DFT results

Pb₅ZnSTe₅ (P3m1) by r2SCAN-L -> electron effective mass 0.48 electron masses